Computed values

triclinic Y$_2$MoO$_{12}$Se$_3$ (P$\bar{1}$), Mo interstitial, in the growth that favours it most by r²SCAN with HSE06 band edges -> formation energy with Fermi level in mid gap 5.22 eV